DFT results

Calculations on HfMo2Se8 (space group #164) with HSE03+SOC yield a theoretical band gap of 0.50 eV.
Calculations on C10H8N6 (space group #14) (strained +2.25% in shear between [100] and [010]) with rVV10 yield a theoretical band gap of 2.81 eV.